Al₂Ni intermetallic [P3̄m1], (112̄0) facet, film thickness 8.3 Å
functional: GGA-PBEsol
mean distance to the nearest neighbour: 2.396 Å
distance between the film's outermost nuclei: 7.099 Å
shortest distance between two atoms: 2.316 Å